Computed values

formula	symmetry	system	method	remark	result
single F atom inserted into amorphous Ti42Si8N50	-	mean over cells, no tunneling	r2SCAN + harmonic transition-state theory	not checked against measurements; a most stable site has a host atom moved to another place, and a lower one may have been missed; mostly host atoms move at a saddle, so the prefactor is poor; for H in metallic glasses such barriers are mostly above the measured ones; a learned potential made the glass; may be off by several orders of magnitude	log10 of the diffusivity in m²/s (25 °C) -55.8; log10 of the diffusivity in m²/s (100 °C) -46.0; log10 of the diffusivity in m²/s (400 °C) -28.6
isolated Co adatom on Cu(111) with 25% Ge in the top layer	-	-	RPBE	the same calculation in r2SCAN+rVV10 missed its lab check on metal adatoms; the added element's arrangement is assumed	adsorption energy from the free atom (negative if bound) -2.241 eV
monoclinic HfO2	P21/c	Sr on Hf's site next to interstitial H, in its lowest form at each charge	DFT-HSE06	the pair may not be bound; not checked against measurements	relaxation volume (charge -3, Fermi level at the valence band top) 16.5 Å³; relaxation volume (charge -3, Fermi level at the conduction band bottom) 16.3 Å³; slope of the formation energy with tensile biaxial strain in the (001) plane (charge -3, Fermi level at the valence band top) -335 meV/%; slope of the formation energy with tensile strain under uniaxial stress along [100] (charge -3, Fermi level at the valence band top) -185 meV/%
rutile (TiO2)	-	Cr incorporated on the Ti sublattice, charge -1, spin 3/2, about D2h symmetry, nucleus: Cr with 6 O at 1.98 to 2.00 Å, part of the defect and with the most spin	DFT-HSE06	not checked against measurements	quadrupole coupling eQVzz/h of ⁵³Cr -3.05 MHz; field-gradient asymmetry η 0.01
uncovered (110) face of molybdenum	-	Ti atom (in C4H12N2Ti; bonded to 2 N, and to 2 Mo of the surface) of the adsorbed product of the step Ti(NMe2)3* → Ti(NMe2)2* + NMe2* (earlier: Ti(NMe2)4 dissociates at its bond to NMe2), coverage 0.89 per nm²	r2SCAN+rVV10	the product may have lower forms	shortest bond length Ti-N 1.92 Å; longest bond length Ti-N 2.05 Å; shortest bond length Ti-Mo (to the surface) 2.65 Å; longest bond length Ti-Mo (to the surface) 2.69 Å; height above the adsorbate-free surface's top heavy atom 2.2 Å
bare WC(0001), ending in W	-	ordered monolayer of the phosphonic acid C4H11O3P (R-PO(OH)2 → RPO3H* + ½ H2, R = butyl), 3.42 molecules per nm², 1 per cell	BEEF-vdW on rev-vdW-DF2 geometries	not checked against measurements	reaction energy per molecule (from the uncoated surface and the gas, negative if favourable) -2.37 eV; work function of the uncoated surface 5.09 eV
BaF2	Fm-3m, cubic	fluorite-type structure, in tension along [110], other stresses relaxed	DFT-PBEsol	past the first instability in r2SCAN	true tensile stress (at 17.5% tensile strain) 8.18 GPa; true tensile stress (at 20% tensile strain) 8.53 GPa; true tensile stress (at 22.5% tensile strain) 8.71 GPa; true tensile stress (at 25% tensile strain) 8.75 GPa; true tensile stress (at 27.5% tensile strain) 8.65 GPa; true tensile stress (at 30% tensile strain) 8.46 GPa
amorphous In-Ga-Zn oxide (In:Ga:Zn = 10:1:1)	-	O atom (of those within 4 Å) whose 1s level changes most at an O vacancy (charge +2)	r2SCAN with a full core hole	such values missed their lab check; a learned potential made the glass; some sites aren't minima in HSE06; some sites include a lasting rearrangement of the glass	shift of the onset of the O K-edge absorption (relative to the same atom without the defect, highest of 33 sites) 0.36 eV; scatter (1σ) of the shift of the onset of the O K-edge absorption (over 33 sites) 0.37 eV; shift of the onset of the O K-edge absorption (relative to the same atom without the defect, mean over the 3 sites where it's bonded to 2 In, 1 Ga and 1 Zn) -0.14 eV; shift of the onset of the O K-edge absorption (relative to the same atom without the defect, mean over the 6 sites where it's bonded to 3 In) -0.27 eV; shift of the onset of the O K-edge absorption (relative to the same atom without the defect, mean over the 8 sites where it's bonded to 3 In and 1 Zn) -0.12 eV; shift of the onset of the O K-edge absorption (relative to the same atom without the defect, mean over the 10 sites where it's bonded to 4 In) -0.11 eV
amorphous gallium-zinc oxide (1:5 Ga:Zn)	-	O atom (bonded to 1 Ga and 3 Zn; to 1 Ga and 2 Zn without the defect; 3.03 Å from the defect) at an O vacancy with one H 2.5 Å away (charge -1; as H on metal; the missing O was bonded to 1 Ga and 3 Zn; the metals nearest to the vacant site are Ga at 1.6 Å, Zn at 1.6 Å, Zn at 1.7 Å, Zn at 2.5 Å and Ga at 3.2 Å)	DFT-r2SCAN	such values missed their lab check; a learned potential made the glass; metals trap two of the electrons, and in HSE06 such forms are almost never as stable as charge +1	quadrupole coupling C_Q of ¹⁷O 3.11 MHz; field-gradient asymmetry η 0.80
rock-salt MgO	-	complex formed by Na incorporated on the Mg sublattice and Ti incorporated on the Mg sublattice, charge -1, spin 1, about C2v symmetry, nucleus: Na with 6 O at 2.21 to 2.23 Å, part of the defect, 2.96 Å from the atom with the most spin	PBEsol on HSE06 geometries	the isotropic part lacks core polarization	isotropic ²³Na hyperfine coupling a 0.23 MHz; axial ²³Na hyperfine coupling b (A∥ = a + 2b) 0.73 MHz
interstitial H near the interface of HfO2/SiO2 on Si0.5Ge0.5(001) strained to Si	-	0.6 Å into the amorphous SiO2 from interface 1, the upper (001) face of Si0.5Ge0.5 against SiO2, bonded to 1 Ge + 1 Si at charge +1, bonded to 1 Si at charge -1	TASK	one site in one model; its rebonding leaves an atom further out short of a bond; its depth differs with its charge; the same calculation in HSE06 missed its lab check	transition level above valence band of Si0.5Ge0.5 (+1/0) 0.30 eV
polar o-ZrO2 with 6.25% of the cations replaced by Nd and 1.56% of the O sites left vacant as compensation	-	(111) film at -2% biaxial strain, one quasi-random Zr30Nd2O63 cell, lowest unconstrained path found for polarization reversal in 32 formula units	r2SCAN+rVV10	4f levels left out	volume per cation site (at the transition state) 33.95 Å³; calculated band gap (at the transition state) 3.89 eV
clean Pt(111) single-crystal surface	-	ordered monolayer of the amine C8H19N (R-NH2 → RNH2*, R = octyl), 4.28 molecules per nm², 2 per cell	optB88-vdW on rev-vdW-DF2 geometries	not checked against measurements; noisy by about 0.05 eV	work function of the uncoated surface 5.99 eV
InGaZnO4 (amorphous, low density, 5.24 g/cm³)	-	O atom (neighbours Ga at 1.75 Å (which has 4 O), Zn at 1.90 Å (4 O), In at 2.16 Å (4 O); 3.3 Å from the defect) at an O vacancy with one H 2.5 Å away (charge -1; as H on metal; the missing O was bonded to 2 In and 2 Zn; the metals nearest to the vacant site are In at 1.7 Å, Zn at 1.8 Å, In at 2.1 Å, Zn at 2.3 Å and Ga at 3.4 Å)	DFT-r2SCAN	such values missed their lab check; a learned potential made the glass; it may ionize in a larger cell; metals trap two of the electrons, and in HSE06 such forms are almost never as stable as charge +1	quadrupole coupling C_Q of ¹⁷O 4.68 MHz; field-gradient asymmetry η 0.59
freestanding ZrO2 membrane with (010) faces and 6 cation layers, derived from the polar oIII polymorph (Pca2_1)	-	polar axis c, 2×1 cell, bare, doped with 1 Al for Zr and 1 interstitial H per 54 Å² cell, dopants in the middle layers	r2SCAN+rVV10	not checked against measurements; the k-mesh can miss a band edge	ionisation energy (face with the higher vacuum level) 8.09 eV; ionisation energy (face with the lower vacuum level) 8.00 eV; electron affinity (face with the higher vacuum level) 4.41 eV; electron affinity (face with the lower vacuum level) 4.32 eV; calculated band gap (counting any surface states) 3.68 eV
3C-GaP	-	complex formed by a P vacancy and the H interstitial, charge +2, C3v symmetry, local vibrational mode: the highest of 2, mainly a stretch of Ga-H	RPBE at r2SCAN's lattice	-	harmonic wavenumber (64-site cell, one k-point) 1438 cm-1
α-quartz GeO2	P3121	Be on Ge's site	r2SCAN with HSE06 band edges + a polaron self-interaction correction	the host's gap may be too narrow; the carriers probably lie mostly on the host's atoms	transition level above valence band (-1/-2) 3.68 eV; transition level below conduction band (-1/-2) 1.81 eV
the intermediate in the aqueous cleavage of the Si-O bond of Si(OSiH3)(OH)2-OSiH3 (a cluster model of SiO2) by OH⁻	-	4 further explicit waters, etchant at 1 mol/L, associative path; at this point: adduct	B3LYP-D4/C-PCM	-	Si-O distance (bond to the leaving group) 1.791 Å
ScF3 (100) facet at its site of sixfold coordination	-	reaction Sc(OCH3)* + F* + CH3OH(g) → Sc(OCH3)2* + HF(g) at a top Sc atom (originally bonded to 6 F), 1.62 nm² cell	r2SCAN+rVV10	not checked against measurements	reaction energy of the ligand's uptake 0.50 eV
wz-GaN:Ca,Nb with 25% Ca and 12.5% Nb as percentages of all cation sites	-	stress-free, one quasi-random Ga30Ca12Nb6N48 cell, single domain	DFT-PBEsol	not checked against measurements; functionals disagree widely	piezoelectric constant e33 0.44 C/m²
amorphous Sc2O3	-	one Ar atom, at one cell's lowest site, centred 1.22 Å from the nearest atom of the undisturbed glass, closest contact Ar to O 2.65 Å	r2SCAN+rVV10	not checked against measurements; a learned potential made the glass; bonds of the glass change	solution energy (from the free gas, negative if bound) 1.94 eV; zero-point correction to the solution energy 0.03 eV
amorphous In-Ga-Zn-O (In:Ga:Zn = 2:3:1)	-	Ga atom (bonded to 4 O at 1.84 to 1.92 Å), defect-free, quenched sample 5	r2SCAN with semicore states	such values missed their lab check; a learned potential made the glass	quadrupole coupling C_Q of ⁷¹Ga -12.6 MHz
aqueous cleavage of the Si-N bond of the silicon oxynitride cluster model Si(OSiH3)2(NH2)-NHSiH3 by two HF	-	3 further explicit waters, etchant at 1 mol/L, its parts already together, associative path	ωB97M-V/C-PCM//B3LYP-D4	this method missed its lab check; probably overstates the barrier, as another protonated group would leave first; rough, as its top isn't a saddle; ωB97M-V's Si-N barriers are far below those from measured etch rates	Gibbs energy barrier at 25 °C (largest rise from the reactants or any minimum reached first) 23.6 kJ/mol; log10 of the Eyring rate per bond in s⁻¹ (25 °C, 1 mol/L of preassociated etchant) 8.7
θ-Al2O3	C2/m	F on O's site next to F on O's site, charge -1, spin 1/2, on the O site with 3 Al at a mean 1.83 Å and the O site with 3 Al at a mean 1.79 Å, about C1 symmetry, nucleus: Al with 2 O at 1.83 to 1.87 Å, 1 F at 1.98 Å and 1 Al at 2.46 Å, with the most spin	DD-PBE0 on HSE06 geometries	the isotropic part lacks core polarization	isotropic ²⁷Al hyperfine coupling a 31.7 MHz; axial ²⁷Al hyperfine coupling b (A∥ = a + 2b) 32.8 MHz